Crystal & Space group & Case & experiment & Method & Result \\
\hline
TaTi3C2Si2 & Pmm2 & - & - & r²SCAN & ΔH$_f$ -0.34 eV/atom \\
monoclinic TiW$_2$CN$_2$ & Cm, no. 8 & - & - & BEEF-vdW & ΔH$_f$ -0.68 eV/atom \\
rhombohedral bismuth ferrite & R3c, no. 161 & ε$_{biax}$ = -2% in the (10$\bar{1}$0) plane & unstrained BiFeO3 (R3c): ordered moment 3.8 μB (for Fe, approximate) & GGA-PBEsol & maximum local spin moment 3.478 Bohr magnetons; energy relative to the unstrained structure 4.080 meV/atom; mean biaxial stress (tension positive) -2.768 GPa \\
rhombohedral Ga$_4$AlN$_2$P$_3$ & R3m, no. 160 & - & - & PET-MAD-S 1.6 (machine-learned potential) & V/N 16.5 Å^3/atom \\